1. orthorhombic YMg3Ga2 (Immm, no. 71): r²SCAN ⟨q_Bader⟩(Y) 1.46 e, ⟨q_Bader⟩(Mg) 1.37 e, ⟨q_Bader⟩(Ga) -2.76 e
2. orthorhombic BaSc2O4 (Pnma, no. 62): r²SCAN shear modulus 77.4 GPa, modulus of elasticity 197 GPa, Poisson ratio (ν) 0.28, theoretical density 5.17 g/cm^3, incompressibility K 146 GPa, AU 0.16
3. tetragonal Sc5Ni2Au (I4/mcm, no. 140): r²SCAN formation energy from the elements -0.49 eV per atom
4. orthorhombic ScTi3 (Cmcm, no. 63): r²SCAN magnetic moment per atom 0.00 μB per atom
5. monoclinic AgInF4 (C2/c, no. 15): r2SCAN shifted to the HSE06 gap direct absorption edge (α = 1 μm⁻¹) 3.63 eV, computed onset–gap separation (E_onset − E_gap) 0.66 eV, direct absorption edge (α = 10 μm⁻¹) 6.57 eV, α_dir(589 nm) 0.00 per μm, photovoltaic efficiency limit of a 0.5 μm film from direct optical transitions 1.3 %
6. monoclinic Rb2Ce2MgS6 (C2/m, no. 12): r2SCAN+rVV10 ⟨q_Bader⟩(Rb) 0.82 e, ⟨q_Bader⟩(Ce) 1.97 e, ⟨q_Bader⟩(Mg) 1.71 e, ⟨q_Bader⟩(S) -1.22 e
7. monoclinic FrCrBr3 (C2/m, no. 12): r2SCAN+U+rVV10 chromium 3d occupation number per atom 4.7, centre of gravity of the occupied Cr 3d states with respect to the top of the valence band -2.15 eV, bromine 4p occupation number per atom 5.6, centre of gravity of the occupied Br 4p states with respect to the top of the valence band -3.20 eV
8. orthorhombic LuPoBr (Pmmn, no. 59): r2SCAN+rVV10 Vzz at the Br nucleus -12.0 ×10²¹ V/m², ηQ(Br) 0.50, absolute value of eQV_zz/h at the bromine nucleus 89.5 MHz, highest pure quadrupole resonance frequency of bromine 46.6 MHz
9. monoclinic C4H11NO2 (P2_1/c, no. 14): r2SCAN+rVV10 carbon 2p occupation number per atom 2.9, centre of gravity of the occupied C 2p states with respect to the top of the valence band -4.75 eV, hydrogen 1s occupation number per atom 0.7, centre of gravity of the occupied H 1s states with respect to the top of the valence band -5.49 eV, oxygen 2p occupation number per atom 4.8, centre of gravity of the occupied O 2p states with respect to the top of the valence band -3.43 eV
10. Rb2Na2OsO6 (C2/m): r2SCAN + spin-orbit coupling spin splitting of the valence band 0.00 meV, valence-band spin-splitting constant 0.00 eV Å, SOC-induced conduction-band spin splitting 0.00 meV, linear spin-splitting coefficient of the conduction band 0.00 eV Å
11. cubic Laves phase ThMg2: r²SCAN σ_abs/V for a small spherical nanoparticle in water at λ = 400–700 nm 16 μm²/μm³, σ_abs/V for a small spherical nanoparticle in water at λ = 700–1350 nm 3.7 μm²/μm³
12. tetragonal GdNi2P2 (I4/mmm, no. 139): r²SCAN shear modulus 91.5 GPa, modulus of elasticity 228 GPa, Poisson ratio (ν) 0.25, theoretical density 7.91 g/cm^3, incompressibility K 152 GPa, AU 0.30